hafnium nitride (HfN) (#194), (10-10)-oriented surface, film thickness 5.4 Å | GGA-PBEsol | γ_surf 2.34 J m-2
TiHfZr2O8 (#71) | revPBE | computed largest E_g near the Fermi energy 2.656 eV | computed electronic gap between occupied and empty levels 2.656 eV
PbSnO2, two-dimensional (2D) nanosheet | GGA-PBEsol | E_f -1.19 eV/atom
NbTaK2O6 (#123), V_{K}^{×} defect, 40-atom supercell | HSE06 hybrid DFT (remark: doubtful) | net spin magnetization integrated over the cell 1 μB